| crystal | space group | functional | result |
|---|---|---|---|
| TcZn2O4 | C222_1, orthorhombic | DFT-r2SCAN | calculated energy gap 1.7 eV |
| MnCr3B2 | Fmm2, orthorhombic | DFT-r2SCAN | density ρ 6.90 g/cm3; E_compound − E_competing phases 64 meV/atom; cohesive energy of the solid 4.58 eV atom⁻¹; electronic density of states at the Fermi level N(EF) 0.58 per eV per atom |